| Formula | Space group | System | Functional | Remark | Result |
|---|---|---|---|---|---|
| Pd2LaSbAs | P4/nmm, No. 129 | - | HSE12s | - | density of states within about 0.2 eV of the Fermi energy 0.255 states/eV per atom |
| SnIrMn2Sc3Ge2 | Amm2, No. 38 | +4.5% uniaxial strain along [010] | DFT (PBEsol) | - | density of states within about 0.2 eV of the Fermi energy 0.709 states/eV per atom; spin polarization near EF -25.06 %; highest spin magnetic moment among all atomic sites 2.852 μB; strain energy Es 10.58 meV per atom; uniaxial tensile stress (negative in compression) 4.334 GPa |
| Zr6RuRh | I4/mmm | - | r2SCAN meta-GGA | - | density of states within about 0.2 eV of the Fermi energy 0.927 states/eV per atom; G_VRH 49.56 GPa; modulus of elasticity (Hill average) 131.0 GPa; stiffness matrix element C11 185.9 GPa; stiffness matrix element C12 108.4 GPa; stiffness matrix element C13 88.31 GPa |
| Cu2AgBa | R-3m, No. 166 | - | LDA+SOC | - | density of states within about 0.2 eV of the Fermi energy 0.460 states/eV per atom; ⟨vF⟩ 4.974 10⁵ m/s |
| YCu2Si | Cmcm | - | vdW-DF3-opt2 | - | density of states within about 0.2 eV of the Fermi energy 0.496 states/eV per atom |
| VTiHfTe6 | P3m1, No. 156 | - | PBEsol+SOC | - | density of states within about 0.2 eV of the Fermi energy 0.589 states/eV per atom; highest spin magnetic moment among all atomic sites 1.412 μB; maximum absolute site-resolved orbital moment m_orb 0.030 μB |
| Sc5Sb | Cmmm, No. 65 | at 2 GPa | MS-PBEl | - | density of states within about 0.2 eV of the Fermi energy 1.467 states/eV per atom |
| YPdAu4 | R3m | - | SCAN | - | density of states within about 0.2 eV of the Fermi energy 0.468 states/eV per atom |
| Sn2NiPd | P4mm, No. 99 | - | LAK | - | density of states within about 0.2 eV of the Fermi energy 0.337 states/eV per atom; ⟨vF⟩ 6.744 10⁵ m/s |
| Pt2RuTiSi5 | P3m1, No. 156 | - | DFT (PBEsol) | - | density of states within about 0.2 eV of the Fermi energy 0.360 states/eV per atom |
| BiAu2Se | R-3m, No. 166 | - | DFT (PBEsol) | - | density of states within about 0.2 eV of the Fermi energy 0.433 states/eV per atom; ⟨vF⟩ 8.020 10⁵ m/s; G_VRH 19.59 GPa; modulus of elasticity (Hill average) 55.04 GPa; stiffness matrix element C11 126.9 GPa; stiffness matrix element C12 74.95 GPa |
| Sn2Ga3PdZn3 | P-62m, No. 189 | - | DFT (PBEsol) | doubtful | density of states within about 0.2 eV of the Fermi energy 0.376 states/eV per atom |
| GaZnTiZr | I-4m2, No. 119 | -3.6% biaxial strain in the (001) plane, other dimensions held | DFT-LDA | - | density of states within about 0.2 eV of the Fermi energy 0.680 states/eV per atom; ⟨vF⟩ 3.934 10⁵ m/s; strain energy Es 39.68 meV per atom; mean in-plane stress σ∥ (positive = tensile) -12.15 GPa |
| Zr3Ga2 | P4/mbm | - | HSE06 hybrid DFT | - | density of states within about 0.2 eV of the Fermi energy 0.861 states/eV per atom |
| cobalt monosilicide | C2/m, No. 12 | - | DFT (PBEsol) | - | density of states within about 0.2 eV of the Fermi energy 0.486 states/eV per atom |
| Fe2CoMn3 | P2/m | on the lattice of Fe2CoPt3 | optB88-vdW+SOC | - | density of states within about 0.2 eV of the Fermi energy 1.681 states/eV per atom; highest spin magnetic moment among all atomic sites 3.332 μB; maximum absolute site-resolved orbital moment m_orb 0.101 μB |